{"compound": "BeCH₄Cl₂", "space_group": "Ama2, orthorhombic", "method": "the Bethe-Salpeter equation for an X-ray absorption spectrum (on r2SCAN's bands)", "Be K-edge XANES first-peak cross section (BSE) [Mb]": 27.1}
{"compound": "Be₆CH₄Cl₁₂", "space_group": "I4̄3m, cubic", "system": "element: Be", "method": "the Bethe-Salpeter equation for an X-ray absorption spectrum (on r2SCAN's bands)", "Be K-edge XANES first-peak cross section (BSE) [Mb]": 28.5}
{"compound": "Li₄BeN₂", "space_group": "Immm, orthorhombic", "method": "the Bethe-Salpeter equation for an X-ray absorption spectrum (on r2SCAN's bands)", "Be K-edge XANES first-peak cross section (BSE) [Mb]": 3.600}